Simulation summary

AM05 predicts that ZnO2 (Pa-3) (+2% biaxial strain in the (001) plane) has an energy difference ΔE with respect to the unstrained lattice of 5.897 meV per atom and a mean in-plane stress σ∥ (positive = tensile) of 4.650 GPa.

r2SCAN gives FeTi₃ (No. 71) a mean atomic volume of 14.8 A^3/atom.

PET-OMat-S (machine-learned potential) gives AuLaSe₂ (No. 58) a lowest Γ-point phonon frequency excluding acoustic modes (imaginary reported as negative) of 18.39 cm-1.

PET-MAD-S 1.6 (machine-learned potential) predicts that PbHg2MgTeS3 (P1) (remark: doubtful: the cell and its end members may not have kept one structure) has an energy of mixing ΔE_mix (reference states: PbHg₂MgTe₄ and PbHg₂MgS₄, both in space group I4̄) of -11.63 meV per atom.

MS-PBEl gives Al₂CaZn₂ (No. 139) a DOS near EF (about ±0.2 eV) of 0.337 states/eV per atom.

MACE-MPA-0+D3(BJ) (machine-learned potential) gives Cs₂IrLiO₆ (No. 225) a C11 of 29.66 GPa, a C12 of 43.11 GPa and a C44 of 22.65 GPa.

r2SCAN+D3(BJ) gives MoS₃TaTe (No. 156) (-2% biaxial strain in the (0001) plane) a unit cell dimension a of 3.254 Å, a lattice constant c of 12.90 Å, a mass per unit volume of 7.030 g/cc, an avg. NN distance rNN of 2.484 Å, a minimum distance from S to its nearest neighbors of 2.421 Å and a distance from S to its farthest first-shell neighbor of 2.425 Å.

r2SCAN predicts that AlAsInP (No. 156) (-4.5% uniaxial strain along [1-100]) has a mean atomic volume of 23.7 A^3/atom.

r2SCAN gives MnFe (Cmmm) (remark: doubtful; without LO-TO splitting) a highest Γ-point phonon frequency of 276 cm-1.

PBEsol on HSE06 bands + SOC predicts that CaMgSe₂ (No. 166) has an electron mobility averaged over all directions at 300 K of 66.67 cm²/Vs, a mobility of electrons within the basal plane at T = 300 K of 65.66 cm²/Vs, a c-axis electron mobility at 300 K of 68.71 cm²/Vs, a μp at 300 K (isotropic average) of 38.74 cm²/Vs, a hole mobility perpendicular to the c axis at 300 K of 27.57 cm²/Vs and a hole mobility along the c axis at 300 K of 61.06 cm²/Vs.

HSE06 gives As₄BeSi₂Zn (No. 121) (remark: doubtful: it includes the strain energy of another functional's geometry) a ΔHf of -0.27 eV/atom.

r2SCAN+SOC predicts that IrMg₂Si₂ (No. 127) has a ΔHf of -0.50 eV/atom.